Calculations on Al4BAs5 [Imm2] with PBE+D4 yield an electron effective mass of 0.32 electron masses.

Calculations on In2GaAlP4 [Pm] with SCAN yield an electron effective mass of 0.16 electron masses.

Calculations on a sheet of BN [P-6m2] (3 layers) with GLLB-SC yield an electron effective mass of 0.54 electron masses.

Calculations on NaAgTiWO6 [R3] with LDA+U yield an electron effective mass of 0.47 electron masses.

With PBE, we obtain for Rb2HfI2Cl4 [I4/mmm] (remark: doubtful) an electron effective mass of 1.69 electron masses.

With WC, we obtain for Zn4Se2STe [Pmm2] an electron effective mass of 0.10 electron masses.

Calculations on Y2HfSiO7 [Cm] with PBEsol yield an electron effective mass of 0.48 electron masses.

With PBEsol, we obtain for In2Sc2GaAlN6 [Cm] an electron effective mass of 0.28 electron masses.

Calculations on LiInAg6O4 [R-3m] with r2SCAN yield an electron effective mass of 0.32 electron masses.

With PBEsol, we obtain for InGa2Al3P6 [Cm] an electron effective mass of 0.25 electron masses.

With SCAN, we obtain for Pb2SnGeCl8 [P2/m] an electron effective mass of 0.52 electron masses.

With LDA, we obtain for Ba2Sr2HfZr3O12 [P4mm] an electron effective mass of 0.47 electron masses.

With r2SCAN+D3(BJ), we obtain for an isolated sheet of Hf3S5Se [R3] (layer number N = 1) an electron effective mass of 0.43 electron masses.

With PBE+D3(BJ), we obtain for an isolated sheet of Sb2SSeTe [R3m] (2-layer slab) an electron effective mass of 0.12 electron masses.

With TPSS, we obtain for La3BiAl4O12 [Im-3m] an electron effective mass of 1.08 electron masses.

Calculations on In2Sc3GaN6 [Cm] with PBEsol yield an electron effective mass of 0.33 electron masses.

Calculations on ZnCd3Se4O12 [P-1] with PBE+D3 yield an electron effective mass of 0.71 electron masses.

With PBEsol, we obtain for PbSi5C6 [Cm] an electron effective mass of 0.31 electron masses.

Calculations on HfTiGe2O8 [Immm] with PBE yield an electron effective mass of 0.45 electron masses.

With AM05, we obtain for Ge3STe2 [Cm] an electron effective mass of 0.18 electron masses.

With r2SCAN, we obtain for BaSrHfTiO6 [F-43m] an electron effective mass of 0.70 electron masses.

With PBE, we obtain for K2TaNbO6 [Fm-3m] an electron effective mass of 0.40 electron masses.

With PBEsol, we obtain for YScGaAlN4 [P2/m] an electron effective mass of 0.14 electron masses.

Calculations on SnSi2Ge3 [Imm2] with PW91 (remark: doubtful: the gap is so narrow that the bands may be inverted) yield an electron effective mass of 0.27 electron masses.

With PBE+D3(BJ), we obtain for an isolated sheet of InS [P6_3/mmc] (3-layer slab) an electron effective mass of 0.21 electron masses.

Calculations on Cd2SnS3 [P2_1/m] with r2SCAN (remark: doubtful: the gap is so narrow that the bands may be inverted) yield an electron effective mass of 0.24 electron masses.

Calculations on a sheet of Al3GaSe4 with PBE+D3(BJ) yield an electron effective mass of 0.48 electron masses.

With PBEsol, we obtain for GaAl3As2Sb2 [Pm] an electron effective mass of 0.09 electron masses.

With PBE, we obtain for an isolated sheet of PtPdSe2TeS an electron effective mass of 1.00 electron masses.

With PBEsol, we obtain for Sc2AlInN4 [Cm] an electron effective mass of 0.52 electron masses.

Calculations on Al4AsP3 [P-43m] with PBEsol+D3(BJ) yield an electron effective mass of 0.29 electron masses.

With r2SCAN+D3(BJ), we obtain for an isolated sheet of WMoS2Te2 [Cm] (2-layer slab) an electron effective mass of 0.47 electron masses.